Computed values

HSE predicts that monoclinic HNaO₂ (Cm) has an electronic permittivity of 2.26, a lowest optical vibration at Γ of 107 cm⁻¹ and a highest vibration at Γ, with the longitudinal shift of 3030 cm⁻¹.
r²SCAN gives tetragonal BaLa₂S₄ (I4̄2d) an electronic permittivity of 6.51, a lowest optical vibration of 70 cm⁻¹ and a highest vibration at Γ, with the longitudinal shift of 300 cm⁻¹.
r²SCAN predicts that tetragonal In₂MgSe₄ (I4̄) has an electronic permittivity of 5.85, a lowest optical vibration at Γ of 67 cm⁻¹ and a highest vibration at Γ, with the longitudinal shift of 303 cm⁻¹.
r²SCAN predicts that LiTaWO6 (P42nm) has an electronic permittivity of 5.49, a lowest optical vibration at Γ of -71 cm⁻¹ and a highest vibration at Γ, with the longitudinal shift of 944 cm⁻¹.
r²SCAN predicts that RbNa2O(OH) (I4mm) has an electronic permittivity of 2.78, a lowest optical vibration at Γ of 69 cm⁻¹ and a highest vibration at Γ, with the longitudinal shift of 3160 cm⁻¹.
r²SCAN gives tetragonal Ag₂BaO₄ (I4₁/a) an electronic permittivity of 7.00, a lowest optical vibration at Γ of 102 cm⁻¹ and a highest vibration at Γ, with the longitudinal shift of 635 cm⁻¹.
r²SCAN predicts that monoclinic Cl₄Zr (P2₁/c) has an electronic permittivity of 3.69.
r²SCAN predicts that monoclinic Cl₂OTa (C2/m) has an electronic permittivity of 4.47, a lowest optical vibration at Γ of 63 cm⁻¹, a highest vibration at Γ, with the longitudinal shift of 858 cm⁻¹ and a mean frequency of the polar vibrations of 108 cm⁻¹.